Formula; Space group; Case; Theory; Result
Sr₃SbP; P2₁/c; -; hybrid DFT (HSE06); "theoretical minimum direct energy gap 1.29 eV; theoretical Eg^SOC 1.28 eV"
BaCdSn3; I4mm; -; DFT (r2SCAN); total magnetic moment per atom 0.00 μB per atom
InZnAgS₃(112) slab; Cm; -; DFT (r2SCAN); E_surf 0.47 J m-2
WSrN₃; P1; -; r2SCAN+rVV10; "ρ 7.35 g/cm³; energy above the lowest-energy combination of other phases 56 meV per atom; atomization energy per atom 5.82 eV per atom"
Rb4In2S5; P-1; -; DFT (r2SCAN); volume per atom 32.2 Å^3/atom
KNaGeO3; Pna21; -; derived from HSE06, and from the study of self-trapping (r2SCAN, with the carrier's self-interaction removed), with any spin-orbit correction; theoretical band gap (including any spin-orbit correction) minus the self-trapped hole level depth 2.81 eV
Lu2Pt; Pnma; (001) surface; DFT (r2SCAN); work function Φ 2.98 eV
Ti3N2; R-3c; (11-26) surface; DFT (r2SCAN); E_surf 2.46 J m-2
ZnAg₂SiSe₄; Pmn2₁; -; hybrid DFT (HSE06); theoretical electronic band gap 1.57 eV
TiMnPb₁₈O₂₂(001) slab; I4; -; r2SCAN+rVV10; E_surf 0.23 J m-2
Ta₂Hf₂C₃; C2/m; -; DFT (r2SCAN); F adsorption energy (r2SCAN) -2.862 eV
Nd₂N; R3̄m; -; r2SCAN+rVV10; bulk modulus B 63 GPa
Ga₄La₃; Immm; -; DFT (r2SCAN); total magnetic moment per atom 0.00 μB per atom
BeCdS₂; I4̄2d; -; the study of doping limits (r2SCAN, against HSE06's band edges); "p-type pinning energy relative to the VBM -0.13 eV; n-type Fermi-level limit below EC 0.43 eV; higher of the two doping limits, each measured into the gap from its band edge 0.43 eV"
W; Im3̄m; dilute Tl dopant; DFT (r2SCAN); "W-site substitutional solution enthalpy of Tl 3.45 eV; ΔH_sol(Tl on W site) at saturation 3.45 eV; volume change per Tl atom substituting for W 4.8 Å3"
VHSe₂; P6₃/mmc; -; r2SCAN+rVV10; theoretical electronic band gap 0.92 eV
Ag₇Ca₂; Cmcm; neutral v_Ca, at the Ca-rich extreme; DFT (r2SCAN); formation enthalpy 2.24 eV
Bi₈Ge₇TcTe₂₀; P1; -; r2SCAN+rVV10; volume per atom 31.0 Å^3/atom
Zr5Ga3; I4/mcm; (112) surface; DFT (r2SCAN); work function Φ 3.59 eV
Y₅SiTe₅; C2/m; -; r2SCAN+rVV10; total magnetic moment per atom 0.00 μB per atom
W3Fe3C; Fd-3m; -; DFT (r2SCAN); total magnetic moment per atom 1.09 μB per atom
Mn₇Ge; I4mm; -; DFT (r2SCAN); minimum anti-site pair energy -0.38 eV
half-Heusler CuMgSb; F4̄3m; -; DFT (r2SCAN); formation energy -0.34 eV per atom
CrInO₃; Pnma; -; DFT (r2SCAN); "shear modulus μ 99 GPa; elastic modulus (E) 256 GPa"